{"compound": "an O vacancy near the interface of amorphous Al2O3 on amorphous InGa3Zn2O8", "system": "6.5 Å into the amorphous InGa3Zn2O8 from interface 2, at a site bonded to 1 Ga + 2 In + 1 Zn", "method": "TASK", "remark": "one site in one model; the glass itself may hold the carrier; a nearby site is lower; a lower state of another sort isn't counted; not converged with the cell's size; a lower structure may be missing; the same calculation in HSE06 missed its lab check", "transition level above valence band of amorphous InGa3Zn2O8 (+2/0) [eV]": 1.99}